Calculated properties

Fe-Co-Ni compound FeCoNi, thin (001)-oriented layer, approximately 11 Å thick, indexed in the ordered unit cell, with Mn on the outermost Fe sites by r²SCAN -> computed electronic band gap 0.00 eV